crystal; space group; system; theory; remark; ionization energy [eV]
PbSnTe2; R3m; (01-18) surface, ending in Te over Sn, from the bulk band edges; HSE06; -; 4.62
Pb3 Sn1 Te4(1 1 1); P4/mmm; PbTe termination above PbTe and SnTe, from the bulk band edges; HSE06; -; 4.30
O8 P2 Rb2 V1(1 1 0); P2₁2₁2₁; O termination above RbO, from the bulk band edges; r2SCAN+U; -; 5.31
Ca2 Ge2 In1 Li1(1 0 0); Pnma; LiCa termination above CaIn, from the bulk band edges; r2SCAN; -; 2.19
Ag2 Ge1 S1 Se2(1 0 0); Cmc2₁; Se termination above Ag, from the bulk band edges; r2SCAN+rVV10; -; 5.45
tetragonal CuCr₂O₄(1 0 1); I4₁/amd; Cr termination above Cu, from the bulk band edges; r2SCAN; -; 2.63
Ag1 P1 S4 Zn1(1 0 0); Pna2₁; 2 S termination above Zn, from the bulk band edges; HSE06; -; 6.69
Al4 In1 Sb5(0 1 0); Imm2; AlSb termination above AlSb, AlSb and InSb, from the bulk band edges; r2SCAN+rVV10; -; 4.94
Cr1 I3 Rb1(0 0 1); C2/c; Rb termination above 2 I, from the bulk band edges; HSE06; -; 5.42
beta-Ca₃N₂(101̄1); -; Ca termination above N, Ca and N, from the bulk band edges; r2SCAN; -; 3.02
SrCu2O2; I41/amd; (100) surface, ending in half a plane of Cu over SrCuO2, from the bulk band edges; HSE06; -; 4.41
Ag1 Au1 Cl4(0 0 1); C2/c; a half-occupied layer of Ag termination above Cl, from the bulk band edges; HSE06; -; 7.60
Ba3 P14(0 1 0); P2₁/c; a half-occupied layer of Ba termination above P, from the bulk band edges; r2SCAN; -; 4.10
C₄H₆DyFO₆(0 0 1); C2/m; a half-occupied layer of F termination above 2 H, from the bulk band edges; r2SCAN+rVV10; 4f levels left out; 7.85
S1 Se3 Zn4(1 0 0); P4̄3m; a half-occupied layer of Zn termination above SeS, from the bulk band edges; r2SCAN; -; 5.66
La2 O2 Te1(1 0 1); I4/mmm; a half-occupied layer of Te termination above O, from the bulk band edges; r2SCAN; -; 5.14
Ga2 Mg1 O8 V3(0 0 1); C2/m; Mg termination above Ga, from the bulk band edges; HSE06; -; 4.42
skutterudite Rh₂Ge₃Se₃(112̄0); -; Ge termination above Ge₂Se₂, from the bulk band edges; HSE06; -; 4.77
HgC₄N₃H₅Cl₂(0 1 1); P2₁/m; H termination above NH₂, HCl (out of HCl₂) and C₃N, from the bulk band edges; HSE06; -; 6.43
Ag2 Ga1 In1 Te4(0 0 1); I4̄; a half-occupied layer of Te termination above AgGa, from the bulk band edges; HSE06; -; 5.06
orthorhombic perovskite BaHfS₃(0 0 1); -; 2 S termination above S, from the bulk band edges; HSE06; -; 6.65
Ba12 Fe1 S20 Si3(0 1 0); Pm; 2 Ba termination above 2 S, from the bulk band edges; r2SCAN+rVV10; -; 3.32
MgZnO2; I-42d; (110) surface, ending in MgZnO2 over MgZnO2, from the bulk band edges; HSE06; -; 6.82
chalcopyrite GaAlN₂(1 0 1); -; a half-occupied layer of N termination above Ga, from the bulk band edges; HSE06; -; 7.32
FeAsS; P21/c; (010) surface, ending in AsS over Fe, from the bulk band edges; HSE06; -; 5.63
hexagonal BaAl₂O₄(0001); P6₃; 4 Al termination above 3 O, from the bulk band edges; r2SCAN; -; 6.63
NaHSO4·H2O; Cc; (010) surface, ending in HO over H, from the bulk band edges; r2SCAN; -; 7.78
triclinic Mg₂B₂O₅(1 0 2̄); -; O termination above O and Mg₂B₂O, from the bulk band edges; r2SCAN; -; 6.83
Mn1 O6 Pt3(1 0 0); Cmmm; a half-occupied layer of Pt termination above 2 O, from the bulk band edges; r2SCAN; -; 5.68
RbMnP2O7; P21/c; (110) surface, ending in O over half a plane of Rb2O2 and Rb, from the bulk band edges; r2SCAN+U; -; 6.13
Cu3TaTe4; P-43m; (100) surface, ending in half a plane of Cu over 2 Te, from the bulk band edges; r2SCAN+rVV10; -; 4.52
Cs2NaCrF6; R-3m; (01-12) surface, ending in Cs over F, from the bulk band edges; r2SCAN+U; -; 4.93